| Compound | System | Theory | Remark | log10 of the forward rate constant from the adsorbed state (s⁻¹) at 250 °C |
|---|---|---|---|---|
| bare Cu(111) slab | reaction HfCp(NMe2)3 → C11H22HfN3* + H* (by C-H scission; HfCp(NMe2)3 = (cyclopentadienyl)tris(dimethylamido)hafnium) at a full inhibitor layer of butanethiol (bound by BuSH → C4H9S* + ½ H2; 6.1 per nm²), 1.48 nm² cell, gas at 10 Pa | transition-state theory on optB88-vdW//r2SCAN+rVV10 | not checked against measurements; a surface atom is drawn up, over an unknown barrier; from a constrained structure, not a true saddle; with estimated vibrations | -25.6 |
| a-HfO2 with an OH site density of 6.7 sites/nm² | reaction O-[C3H9Si]* + Hf(NEtMe)4 → O-Hf(NEtMe)3* + [C3H9Si]NEtMe (Hf(NEtMe)4 = tetrakis(ethylmethylamido)hafnium) at a full inhibitor layer of (dimethylamino)trimethylsilane (bound by SiMe3(NMe2) + H* → SiC3H9* + C2H7N; 2.5 per nm²), less one molecule per cell,, 1.19 nm² cell, gas at 10 Pa | transition-state theory on HSE06-D3(BJ)//r2SCAN+rVV10 | not checked against measurements; crowded by its periodic images; one patch of a glass that a learned potential made; other bonds change too; with estimated vibrations | -6.6 |
| bare Ru(0001) slab | reaction Hf(NMe2)4 → Hf(NMe2)3* + NMe2* (Hf(NMe2)4 = tetrakis(dimethylamido)hafnium) at a full inhibitor layer of 1,3-dimethylimidazol-2-ylidene (bound by IMe → C5H7N2* + ½ H2; 3.8 per nm²), 1.57 nm² cell, gas at 10 Pa | transition-state theory on rev-vdW-DF2//r2SCAN+rVV10 | not checked against measurements; from a constrained structure, not a true saddle; with estimated vibrations | -60.2 |
| amorphous Al2O3 with 7.2 OH per nm² | reaction SiMe2Cl2 → SiMe2Cl* + Cl* (SiMe2Cl2 = dichlorodimethylsilane), 1.11 nm² cell, gas at 10 Pa | transition-state theory on ωB97M-V//r2SCAN+rVV10 | r2SCAN+rVV10 missed its lab check on sticking probabilities; a lower path may exist; one patch of a glass that a learned potential made; the slab has a lower form; with estimated vibrations | 1.2 |